{"formula": "Ru3C", "sg": "Cmcm", "case": "at 6 GPa", "xc": "PBEsol", "density of states within about 0.2 eV of the Fermi level [states/eV per atom]": 0.925}